Simulation summary

Zr2TiSiO8 [I-4m2], +1% biaxial strain in the (001) plane by PBE -> cell parameter a 6.837 Å, c-axis length 6.185 Å, density ρ 4.439 g/cm³, average nearest-neighbour interatomic distance 1.803 Å, minimum first-shell distance around O 1.653 Å, distance from O to its farthest first-shell neighbor 1.805 Å
Rh5Ga2As [Pbam], +1.5% equibiaxial strain in (100) by PBEsol -> cell parameter a 5.291 Å, cell parameter along the b axis 10.28 Å, c-axis length 4.084 Å, density ρ 10.89 g/cm³, average nearest-neighbour interatomic distance 2.470 Å, minimum first-shell distance around Ga 2.467 Å
TaVO5 [P21/m], P = 8 GPa by PBEsol -> cell parameter a 3.836 Å, cell parameter along the b axis 3.662 Å, c-axis length 12.23 Å, density ρ 6.032 g/cm³, average nearest-neighbour interatomic distance 1.790 Å, average distance from the V site to its 6 nearest neighbors 1.889 Å
BiRuO3 [R3m] by PBE -> cell parameter a 5.780 Å, c-axis length 6.982 Å, density ρ 8.830 g/cm³, average nearest-neighbour interatomic distance 2.065 Å